Simulation summary

* PdNb$_{2}$ (space group Fmmm), -0.5% (100) biaxial strain: GGA-PBEsol (remark: without LO-TO splitting) highest phonon wavenumber at q = 0 (without LO–TO splitting) 237 1/cm
* HgCd$_{2}$MgTe$_{4}$ (space group Pm): r²SCAN (remark: without LO-TO splitting) highest phonon wavenumber at q = 0 (without LO–TO splitting) 249 1/cm
* NiPd$_{5}$ (space group P4/mmm): PET-OMat-S (machine-learned potential) minimum optical phonon frequency ω$_{min}$ at the Γ point (imaginary modes negative) 72.05 1/cm
* Nb$_{6}$VZr$_{5}$ (space group Imm2): r²SCAN density of states within about 0.4 eV of the Fermi energy 1.395 states/eV per atom, energy relative to the composition-weighted average of VNb and ZrNb in their Fd$\bar{3}$m forms 3.023 meV per atom
* Ba2CaAu (space group P4/mmm): r²SCAN V/N 42.7 Å³ per atom
* rock-salt CaSe: LDA V/N 24.4 Å³ per atom
* GaIn$_{2}$YN$_{4}$ (space group Pmm2): PET-OMAD-S (machine-learned potential) (remark: without LO-TO splitting) highest phonon wavenumber at q = 0 (without LO–TO splitting) 620 1/cm
* AgAcOSe (space group P4/nmm), +1.5% biaxial strain parallel to (110), zero out-of-plane strain: HSE06 calculated E$_{g}$ 1.89 eV
* Sc2SeS (space group P63/mmc): PET-OMat-S (machine-learned potential) minimum optical phonon frequency ω$_{min}$ at the Γ point (imaginary modes negative) 101.0 1/cm
* CaO$_{3}$ (space group Aea2): r²SCAN direction-averaged optical dielectric constant 3.008, orientationally averaged refractive index in the long-wavelength limit 1.734
* Sc3Al2GaN6 (space group P3m1): GGA-PBEsol minimum optical phonon frequency ω$_{min}$ at the Γ point (imaginary modes negative) 78.93 1/cm, direction-averaged optical dielectric constant 6.149, orientationally averaged refractive index in the long-wavelength limit 2.480, refractive index difference n$_{e}$ − n$_{o}$ -0.016
* AlFe (space group Imma), +2% (001) biaxial strain: LDA magnetic moment 0.90 μ_B/atom